{"compound": "Si–O bond scission in Si(OH)F₂-OSiH₃, a molecular model of SiO₂, via acidic hydrolysis with H₃O⁺ in water", "system": "3 further explicit waters, etchant at 1 mol/L, associative path", "method": "ωB97M-V/SMD//B3LYP-D4", "remark": "this method missed its lab check; in ωB97M-V/SMD it lies below a neighboring minimum, so is no barrier from that side; probably too high, as the hydronium must stay beside the bond", "Gibbs energy of the third transition state relative to the separated reactants (H transfer, 25 °C) [kJ/mol]": 69.4}
{"compound": "cyclo-CCH(O)CH₂CH₂CCHCH₂CH₂ adsorption structure on Ir(111)", "method": "rev-vdW-DF2", "net Bader charge on the adsorbate [e]": -0.68, "work function change on adsorption (one adsorbate per 1.03 nm²) [eV]": -1.21, "highest harmonic wavenumber of the adsorbate [cm-1]": 2998}
{"compound": "NiSi(010) (Pnma, b < a and b < c) with 7.1 Br atoms per nm² adsorbed on the clean surface", "system": "1.13 nm² cell", "method": "r²SCAN+rVV10", "remark": "a rebuilt layer, which a real surface needn't reach; the starting surface has a lower form", "mean Bader charge before the modification (surface Si bonded to 1 Br of the added atoms) [e]": 0.29, "mean Bader charge after the modification (surface Si bonded to 1 Br of the added atoms) [e]": 0.86, "mean length of the intact back bonds to Ni, Si before the modification (surface Si bonded to 1 Br of the added atoms) [Å]": 2.365, "mean length of the intact back bonds to Ni, Si after the modification (surface Si bonded to 1 Br of the added atoms) [Å]": 2.306}
{"compound": "wurtzite ZnO with 41.7% Ca on the cation sublattice", "system": "stress-free, one quasi-random Zn28Ca20O48 cell", "method": "r²SCAN+rVV10", "mean Born effective charge of Zn (perpendicular to c) [e]": 2.05, "mean Born effective charge of Zn (along c) [e]": 2.00, "mean Born effective charge of Ca (perpendicular to c) [e]": 2.20, "mean Born effective charge of Ca (along c) [e]": 2.33, "mean Born effective charge of O (perpendicular to c) [e]": -2.11, "mean Born effective charge of O (along c) [e]": -2.14}
{"compound": "bare copper(111)", "system": "tricarbonyl(trimethylenemethane)ruthenium adsorbed on a full inhibitor layer of methanesulfonic acid (bound by MeSO3H → CH3SO3* + ½ H2; 5.4 per nm²), 1.48 nm² cell, gas at 10 Pa", "method": "transition-state theory on r²SCAN+rVV10", "remark": "not checked against measurements; the reference layer relaxed to a lower form; with estimated vibrations", "log10 of the equilibrium fractional coverage by the intact molecule, ignoring reactions (250 °C)": -9.6}
{"compound": "C dangling bond back-bonded to three Si atoms near the interface of SiO₂ on the polar (0001) and (000-1) faces of 4H-SiC", "system": "1.0 Å into the 4H-SiC from interface 2, the C face, (000-1), of 4H-SiC against SiO2", "method": "HISS", "remark": "one site in one model; the same calculation in HSE06 failed its lab check", "transition level above valence band of 4H-SiC (0/-1) [eV]": 2.20}
{"compound": "rhodium metal (Rh)", "space_group": "Fm3̄m, No. 225", "system": "exchange of a solute Re atom with a neighboring Rh vacancy, 2.69 Å jump with fractional vector 0, 0.5, 0.5", "method": "DFT-PBEsol", "remark": "not checked against measurements; not relaxed in its magnetic state", "energy barrier [eV]": 2.83}
{"compound": "InGaZnO4", "space_group": "P2/m", "system": "Re on Ga's site, Ga and Zn ordered in rows, charge +3, spin 1/2, about Cs symmetry, nucleus: O with 1 Re at 1.87 Å and 3 In at 2.34 to 2.38 Å, 1.87 Å from the atom with the most spin", "method": "r²SCAN on HSE06 geometries", "remark": "in a test radical the isotropic part was over 25% off the all-electron value", "isotropic ¹⁷O hyperfine coupling a [MHz]": -10.8, "axial ¹⁷O hyperfine coupling b (A∥ = a + 2b) [MHz]": -14.6}
{"compound": "amorphous In-Ga-Zn oxide (In:Ga:Zn = 2:1:3)", "system": "Ga atom (neighbours O at 1.86, 1.89, 1.89 and 1.93 Å; H at 1.82 Å; nearest metal Zn at 2.87 Å; 1.82 Å from the defect) at an O vacancy holding two H (charge +2; as one H on metal and a hydroxyl; the missing O was bonded to 1 In and 3 Zn; nearest metals Zn at 1.7 Å, Zn at 2.2 Å, Zn at 2.2 Å, In at 2.5 Å and Zn at 3.0 Å)", "method": "DFT-r2SCAN", "remark": "not checked against measurements; a learned potential made the glass; without the cell's charged background, about 0.2 eV higher per unit of positive charge; with the core hole its sign may differ", "initial-state Ga 1s binding-energy shift (relative to its element's mean in the defect-free film) [eV]": 0.12, "initial-state Ga 1s binding-energy shift (relative to the same atom without the defect) [eV]": 0.04}
{"compound": "isolated Au atom on substrate-free 1T-SnS₂ single layer with a cross-layer S vacancy pair on nearest-neighbour top and bottom sites", "method": "HSE06+rVV10 on r²SCAN+rVV10 geometries", "remark": "the same calculation in r2SCAN+rVV10 missed its lab check", "binding energy (at its deepest site, against the free atom, positive if bound) [eV]": 2.58, "energy relative to the free atom (at the transition state for passing through) [eV]": -1.89, "energy relative to an adatom on the pristine sheet (at its deepest site) [eV]": -0.91, "energy relative to an adatom on the pristine sheet (at the transition state for passing through) [eV]": -0.22}
{"compound": "bixbyite In2O3", "space_group": "Ia-3", "system": "interstitial O next to interstitial O, charge +1, spin 1/2, about C1 symmetry, nucleus: In with 5 O at 2.06 to 2.20 Å, 3.02 Å from the atom with the most spin", "method": "DFT-HSE06", "remark": "the isotropic part lacks core polarization", "principal ¹¹⁵In hyperfine value (smallest in size) [MHz]": -25.6, "principal ¹¹⁵In hyperfine value (middle in size) [MHz]": -32.8, "principal ¹¹⁵In hyperfine value (largest in size) [MHz]": -34.2}
{"compound": "hafnium orthosilicate (HfSiO₄)", "space_group": "I4₁/amd, No. 141", "system": "O vacancy (V_O), net spin 0 μB at charge 0 and 1 μB at charge -1", "method": "DFT-HSE06", "remark": "one charge is never the lowest (negative U); the carrier changes its orbital on the way; such barriers missed their lab check, and real ones can be far lower", "Marcus capture barrier (electron capture at charge 0) [eV]": 0.04}
{"compound": "wurtzite gallium(III) nitride", "system": "P-P pair (P_N–P_N), in its lowest form at each charge", "method": "DFT-HSE06", "remark": "not checked against measurements", "relaxation volume (charge +2, Fermi level at the valence band top) [Å³]": 27.2, "relaxation volume (charge +2, Fermi level at the conduction band bottom) [Å³]": 39.4, "slope of the formation energy with tensile biaxial strain in the (001) plane (charge +2, Fermi level at the valence band top) [meV/%]": -412, "slope of the formation energy with tensile strain under uniaxial stress along [100] (charge +2, Fermi level at the valence band top, minimum over orientations) [meV/%]": -224, "slope of the formation energy with tensile strain under uniaxial stress along [100] (charge +2, Fermi level at the valence band top, maximum over orientations) [meV/%]": 29}
{"compound": "scandium-doped anatase TiO₂ (16 f.u. cell, 3 Ti → Sc, 1 additional Sc inserted interstitially)", "system": "lowest arrangement found, stress-free, space group P1, the ideal anatase cell's axes a ≤ b, single domain at 0 K and fixed strain", "method": "r²SCAN+rVV10 with PBEsol's Born charges and ε∞", "remark": "this method missed its lab check; the cell is polar, so this may be a frozen ferroelectric's response", "lowest principal static permittivity": 21.5, "middle principal static permittivity": 75.9, "highest principal static permittivity": 85.9}
{"compound": "reaction Ti(N(CH3)2)3Cp(g) + 2 SiH3CH3(g) → TiSi2(s) + 7/5 CpH(g) + 3 CH3NCH2(g) + 29/5 H2(g)", "method": "r²SCAN+rVV10//rev-vdW-DF2", "remark": "this method missed its lab check, putting depositions too far uphill", "electronic reaction energy [eV]": 6.72, "reaction free energy with each gas at 1 bar (200 °C) [eV]": 1.41, "reaction free energy with each gas at 1 bar (300 °C) [eV]": 0.49, "reaction free energy with each gas at 1 bar (400 °C) [eV]": -0.44}
{"compound": "indium gallium oxide (amorphous, 1 In per 5 Ga)", "system": "H atom (neighbours Ga at 2.07 Å (which has 5 O), Ga at 2.07 Å (4 O); nearest O at 2.23 and 2.26 Å) with the most spin in its sphere at interstitial H (charge 0; as H on metal; nearest metals Ga at 2.1 Å, Ga at 2.1 Å, Ga at 2.6 Å, Ga at 3.0 Å and Ga at 3.1 Å)", "method": "HSE06 on r²SCAN geometries", "remark": "a learned potential made the glass; this form is never the stable one in HSE06", "net s spin on the atom (in its PAW sphere) [electrons]": 0.320}
{"compound": "Sn_Ta in TaSi₂(101̄2) (Si-terminated, site depth 0.8 Å)", "system": "Sn relaxes off the site", "method": "RPBE on rescaled rev-vdW-DF2 geometries", "remark": "the same calculation in rev-vdW-DF2 missed its lab check on pure metals; reference state: metastable, as a structure with a displaced host atom lies lower", "segregation energy (from the like site 4.2 Å deep, negative if this site is favored) [eV]": -3.21}
{"compound": "HfO₂:(Y,Ta) in the polar Pca2₁ phase, on 12.5% and 12.5% of cation sites respectively", "system": "stress-free, one quasi-random Hf24Y4Ta4O64 cell, single domain, axis 1 the long one and 3 along the polarization as counted from fluorite", "method": "DFT-HSE06", "remark": "not checked against measurements", "piezoelectric constant e33 [C/m²]": -1.46, "piezoelectric constant e31 [C/m²]": -2.26, "piezoelectric constant e32 [C/m²]": -1.54, "piezoelectric constant e15 [C/m²]": -0.37, "piezoelectric constant e24 [C/m²]": 0.58}
{"compound": "Ge in place of one Co atom in the top plane of the ferromagnetic Co(0001) surface", "method": "r²SCAN+rVV10 on rescaled rev-vdW-DF2 geometries", "remark": "the same calculation in rev-vdW-DF2 missed its lab check on pure metals", "substitution energy (Ge taken from solid Ge, Co returned to ferromagnetic solid Co) [eV]": -1.24, "segregation energy (from the like site 4.0 Å deep, negative if this site is favored) [eV]": -1.10}
{"compound": "amorphous HfO2 on amorphous In2O3", "system": "Hf atom (bonded to 6 O at 1.96 to 2.47 Å; 3.4 Å from the defect's centre; 1.0 Å into the amorphous HfO2 from the interface) at an O vacancy with added NH (charge +2; 1.3 Å into the amorphous In2O3 from the interface) in a stack", "method": "r²SCAN ΔSCF on HSE06 geometries", "remark": "atoms' shifts narrowly missed their lab check; one small model of the interface; includes a wider rearrangement of the stack; the frozen core made Hf's shifts 21% too large in test molecules", "core-level Hf 4f binding-energy shift (relative to the same atom without the defect) [eV]": 0.19}
{"compound": "free-standing Al₂O₃(010) (θ parent phase, C2/m, thickness of 12 cation layers)", "system": "indexed on a 11.8 × 2.9 × 5.6 Å cell, bare", "method": "r²SCAN+rVV10", "remark": "this method missed its lab check", "change from the bulk in the spacing between cation layers 7 and 8 (counted from the face with the higher vacuum level) [%]": 0.3, "change from the bulk in the spacing between cation layers 8 and 9 (counted from the face with the higher vacuum level) [%]": -0.1, "change from the bulk in the spacing between cation layers 9 and 10 (counted from the face with the higher vacuum level) [%]": 0.6, "change from the bulk in the spacing between cation layers 10 and 11 (counted from the face with the higher vacuum level) [%]": 0.0, "change from the bulk in the spacing between cation layers 11 and 12 (counted from the face with the higher vacuum level) [%]": 0.3}
{"compound": "substitutional Sn on the Ta site in amorphous Ta₅₀Si₂₀N₃₀", "system": "mean over sites", "method": "RPBE on r²SCAN geometries", "remark": "not checked against measurements; a learned potential made the glass; some hops differ from the host atom's; sites were chosen for an easy hop of the host's atom", "binding energy to a neighbouring Ta vacancy (positive if they attract) [eV]": 0.71}
{"compound": "a-SiO₂ with an OH site density of 4.1 sites/nm²", "system": "MoOF4 adsorbed, 1.45 nm² cell", "method": "transition-state theory on rev-vdW-DF2//r²SCAN+rVV10", "remark": "not checked against measurements; one patch of a glass that a learned potential made; the slab has a lower form", "Arrhenius activation energy of molecular desorption (250 °C) [eV]": 0.76, "log10 of the rate constant of molecular desorption in s⁻¹ (150 °C)": 8.3, "log10 of the rate constant of molecular desorption in s⁻¹ (250 °C)": 10.1, "log10 of the rate constant of molecular desorption in s⁻¹ (350 °C)": 11.2, "log10 of the rate constant of molecular desorption in s⁻¹ (450 °C)": 12.1}
{"compound": "CHOH_ads → COH_ads + H_ads on aluminum-terminated Al₃Ti(110)", "method": "rev-vdW-DF2", "C-H distance in the transition state (breaking bond) [Å]": 1.55, "magnitude of the transition state's imaginary frequency (rigid slab) [cm-1]": 749, "net Bader charge on the adsorbate in the transition state [e]": -1.94, "zero-point correction to the forward barrier [eV]": -0.14}